DFT results

tetragonal PtRhRu [I4mm, No. 107]
functional: r2SCAN
energy of formation: -0.03 eV per atom

monoclinic Nb2Br7F3 [C2, No. 5]
functional: vdW-DF-cx
net moment: 0.00 μB per atom

rhombohedral Pt2RbSe3 [R-3m, No. 166]
functional: r2SCAN+rVV10
density: 7.52 g/cm³
energy above competing phases: -42 meV/atom
cohesive energy: 4.26 eV/atom

orthorhombic Ag3IBr2 [Pmmm, No. 47]
functional: r2SCAN+rVV10
density: 6.74 g/cm³
cohesive energy: 2.69 eV/atom

orthorhombic PdNa2S2 [Cmc21, No. 36]
functional: HSEsol
volume: 19.5 Å³ per atom

rhombohedral MoNaTe2 [R-3m, No. 166]
functional: r2SCAN
largest atomic moment: 2.28 μB
magnetisation: 0.00 T
lead of parallel spins over the best other order: -15.1 meV per magnetic atom

monoclinic BeCuRb2Cl6 [Pc, No. 7]
functional: r2SCAN+rVV10
largest atomic moment: 0.58 μB
magnetisation: 0.00 T
lead of parallel spins over the best other order: -2 meV per magnetic atom

CaAuSn [Imm2]
functional: PBE
density: 8.01 g/cm³
energy above competing phases: 8 meV/atom
cohesive energy: 3.44 eV/atom
states at Fermi level: 0.37 per eV per atom

CaMn2F6 [C2/m]
functional: r2SCAN
net moment: 0.00 μB per atom

orthorhombic InHgBa [Imm2, No. 44]
functional: r2SCAN
net moment: 0.00 μB per atom

monoclinic Re4Ag2O13 [P2/m, No. 10]
functional: PBEsol
energy of formation: -1.39 eV per atom

Ba2CoO3 [C2/c]
functional: r2SCAN+U
energy of formation: -2.30 eV per atom

CuBS2 [Pna21]
functional: HSEsol
energy of formation: -0.51 eV per atom

orthorhombic MgCs2BrCl3 [Pnma, No. 62]
functional: HSEsol
net moment: 0.00 μB per atom

monoclinic SnMgNa2Se4 [C2/c, No. 15]
functional: r2SCAN+rVV10
energy of formation: -1.09 eV per atom

elpasolite AlNaK2F6
functional: GW (G0W0@r2SCAN)
calculated band gap: 12.34 eV